First-principles data

r²SCAN run on monoclinic Li2NiO3 [C2/m, no. 12], substitutional Pt on the Ni site, 1 in 8 finished: calculated largest gap near EF = 1.131 eV, calculated energy gap between occupied and unoccupied states = 1.131 eV
GGA-PBEsol run on tetragonal ordered Cs1.5K0.5S [P-4m2, no. 115], neutral Cs vacancy (site 1 of 3), 24-atom cell finished: calculated largest gap near EF = 2.020 eV, calculated energy gap between occupied and unoccupied states = 0.000 eV